{"compound": "tungsten chromium oxide (WCr₃O₁₂)", "space_group": "Pm", "system": "+3.6% biaxial strain in the (001) plane", "method": "rev-vdW-DF2", "lattice parameter along the a axis [Å]": 4.189, "b-axis length [Å]": 3.649, "c lattice constant [Å]": 12.87, "calculated density [g/cm³]": 4.489, "average nearest-neighbor distance [Å]": 1.697, "shortest center-to-vertex distance in the Cr coordination polyhedron [Å]": 1.576}
{"compound": "PbZrGeSiO₈", "space_group": "P2", "method": "HSEsol", "theoretical Eg (direct) [eV]": 3.182}
{"compound": "rhombohedral elemental antimony", "system": "+2% biaxial strain in the (0001) plane, other dimensions held", "method": "PBEsol", "remark": "doubtful", "D(E) averaged from about 0.2 eV below to about 0.2 eV above EF [states/eV per atom]": 0.077}
{"compound": "ScBN₂", "space_group": "P3m1", "system": "on the lattice of AlBN2", "method": "HSE06", "theoretical Eg (direct) [eV]": 2.864}
{"compound": "tungsten molybdenum oxide (WMoO₆)", "space_group": "Fm3̄m", "system": "-1.2% biaxial strain in the (001) plane", "method": "PBEsol", "remark": "doubtful: the gap is so narrow that the bands may be inverted", "electron effective mass m* [m0]": 0.21}
{"compound": "Ge₃Si₅", "space_group": "Amm2", "method": "LDA", "longest Si bond length in the first coordination shell [Å]": 2.388}
{"compound": "In2Ga2SSe3", "system": "sheet, +2.4% biaxial strain in its plane", "method": "PBE", "remark": "doubtful", "conduction band minimum below the vacuum level [eV]": 4.8}
{"compound": "LaLuO3", "space_group": "P3m1", "system": "+1.5% biaxial strain in the (0001) plane", "method": "PBEsol", "theoretical Eg (direct) [eV]": 4.371, "measured": "unstrained LaLuO3 (perovskite, Pnma): optical gap 5.6 eV"}